Compound & Space group & Functional & Calculated bandgap [eV] \\
\hline
PbRhHfLi & F-43m & PBEsol & 1.28 \\
Co2Pd2Ni & I4mm & r2SCAN & 0.00 \\